Calculated properties

r²SCAN run on KAs2 (C2/m) finished: a-axis length = 13.11 angstrom, lattice parameter b = 3.648 angstrom, unit-cell edge length c = 8.980 angstrom
optB88-vdW run on LaIrSb (P-62m), (10-10) surface, 6.5 Å film finished: electron work function = 2.24 eV
HSE run on ordered Ga0.625Al0.375Sb (Amm2), Pb_Al defect (site 2 of 2), 1-in-6 replacement finished: calculated largest eigenvalue gap in the neighborhood of the Fermi level = 0.380 eV, calculated energy gap between occupied and unoccupied states = 0.000 eV
GGA-PBEsol run on Y8CGe3Te4 (R-3m), Y_i^× defect, supercell size: 32 atoms, reference: pure elements (remark: doubtful) finished: defect formation enthalpy ΔH_f = 2.22 eV
PBEsol+SOC run on sinoite (Si2N2O), Nb_Si defect, 1-in-16 replacement (remark: doubtful: differences from other cells or methods may come from unequal k-meshes, smearings or other settings) finished: max. atomic spin moment m_s = 0.696 μB
AK13 run on Mg2Y3CrS8 (R-3m) finished: calculated largest eigenvalue gap in the neighborhood of the Fermi level = 1.625 eV, calculated energy gap between occupied and unoccupied states = 1.625 eV
WC run on Ca3Al2O6 (I4/mmm), (101) surface, 10.8 Å film finished: CBM depth below vacuum = 1.97 eV
r2SCAN+rVV10 run on Ca2MnWN4 (Pmn21), neutral Mn-on-Ca antisite, 32-atom cell, from the pure elements (remark: doubtful: it includes the strain energy of another functional's geometry) finished: defect formation enthalpy ΔH_f = 2.13 eV
r2SCAN+SOC run on ZrNb3C3 (R3m), (11-20) surface, 6.3 Å film finished: electron work function = 3.37 eV
LDA run on Ca2Mg6Y (P6/mmm), v_Mg^× defect, supercell size: 27 atoms, reference: pure elements (remark: doubtful: it includes the strain energy of another functional's geometry) finished: defect formation enthalpy ΔH_f = 1.26 eV
SOGGA run on B3Si (Imma), Tl_Si defect (site 1 of 2), 1-in-16 replacement finished: ΔE_sub = 2.80 eV
mBEEF run on TaRuRh2 (P4/mmm), Pt substituting for Ru, 1 in 8 (remark: doubtful: it includes the strain energy of another functional's geometry) finished: ΔE_sub = -1.15 eV